Computed values

Task: estimate the HSE result for a neutral vacancy on the In sublattice (next to 12 Rh) in Rh7In3 [P-1, triclinic] (simulation box of 30 atoms).
Answer: DOS within ~0.4 eV of EF 0.699 states/eV per atom

Q: What does HSE give for Mg3Y3Ir2Zn [P31m, trigonal]?
A: The DOS within ~0.4 eV of EF is 0.537 states/eV per atom.

Q: What does r2SCAN+SOC give for IrPt11Pd8Si10 [C2, monoclinic]?
A: The DOS within ~0.4 eV of EF is 0.351 states/eV per atom.

Task: estimate the WC result for Zr2Ta3Fe [R-3m, rhombohedral].
Answer: DOS within ~0.4 eV of EF 0.859 states/eV per atom

Task: estimate the r²SCAN result for MnCo3Al2 [P4/mmm, tetragonal].
Answer: DOS within ~0.4 eV of EF 0.562 states/eV per atom, spin polarisation of the electronic states near the Fermi level 27.26 % and highest spin magnetic moment among all atomic sites 3.167 μ_B

Task: estimate the GGA-PBEsol result for a neutral Hf-on-Fe antisite (16-fold site) in HfFe5 [F-43m] (24-atom cell).
Answer: DOS within ~0.4 eV of EF 0.968 states/eV per atom, spin polarisation of the electronic states near the Fermi level -23.68 %, total spin magnetic moment of the cell 35 μ_B and highest spin magnetic moment among all atomic sites 2.768 μ_B

Q: What does HSE give for a Ga-on-Si substitution (site 3 of 3) in Y2Ir3Si5 [C2/c, monoclinic] (substituted fraction x = 1/20) (remark: doubtful: the cell isn't fully relaxed)?
A: The DOS within ~0.4 eV of EF is 0.272 states/eV per atom.

Task: estimate the LDA result for an Y-on-Ti substitution in NiAs-type TiSe (substituted fraction x = 1/18).
Answer: DOS within ~0.4 eV of EF 0.756 states/eV per atom

Q: What does rVV10 give for B substituting for C in V4ZnGeC2 [P-6m2] (1 in 8)?
A: The DOS within ~0.4 eV of EF is 0.665 states/eV per atom.

Task: estimate the SG4 result for a Sb-on-Si substitution in A15 Nb3Si (substituted fraction x = 1/8).
Answer: DOS within ~0.4 eV of EF 1.051 states/eV per atom

Task: estimate the r²SCAN result for Sr2FePtSn6 [Amm2].
Answer: DOS within ~0.4 eV of EF 0.490 states/eV per atom

Task: estimate the LDA result for a Te-on-S substitution in Ta14AuS2 [R-3, rhombohedral] (substituted fraction x = 1/4).
Answer: DOS within ~0.4 eV of EF 0.704 states/eV per atom

Q: What does HSE give for Ti2NbRu3 [P4/mmm, tetragonal]?
A: The DOS within ~0.4 eV of EF is 0.429 states/eV per atom, the Voigt–Reuss–Hill shear modulus is 107.2 GPa, the Young's modulus E in the Hill approximation is 281.6 GPa, the elastic modulus C11 is 417.2 GPa, the elastic modulus C12 is 151.0 GPa and the elastic modulus C13 is 181.0 GPa.

Task: estimate the BEEF-vdW result for As substituting for Sb in Cu3SbSe4 [I-42m] (1 in 4).
Answer: DOS within ~0.4 eV of EF 0.467 states/eV per atom

Q: What does HSE give for Zr substituting for Nb in Ti4NbAl11 [P4mm] (1 in 4)?
A: The DOS within ~0.4 eV of EF is 0.314 states/eV per atom.

Task: estimate the GGA-PBEsol result for Ni4Hg3Ge [Fmmm, orthorhombic].
Answer: DOS within ~0.4 eV of EF 0.617 states/eV per atom